First-principles data

Within r2SCAN meta-GGA, the sodium barium antimonide NaBaSb (P4/nmm) (on the lattice of NaBaAs) is found to have a mean distance to the nearest neighbour of 3.162 Å and a mean distance from the Sb site to its 9 nearest neighbours of 3.271 Å.
Within r2SCAN meta-GGA, ordered Ga₀.₂₅Al₀.₇₅Bi (P-4m2) (on the lattice of GaAl3Sb4) is found to have a mean distance to the nearest neighbour of 2.670 Å and a mean distance from the Bi site to its 4 nearest neighbours of 2.670 Å.
ordered In₀.₂Al₀.₈N (Imm2) (-3% biaxial strain in the (001) plane, other dimensions held) was studied in r2SCAN meta-GGA, where its mean distance to the nearest neighbour equals 1.871 Å, its shortest distance from Al to its first shell of neighbours equals 1.837 Å and its longest distance from Al to its first shell of neighbours equals 1.882 Å.
Within DFT (PBEsol), CaPdSb2O6 (R3) (on the lattice of CaPdBi2O6) is found to have a mean distance to the nearest neighbour of 2.043 Å and a mean distance from the Sb site to its 6 nearest neighbours of 2.365 Å.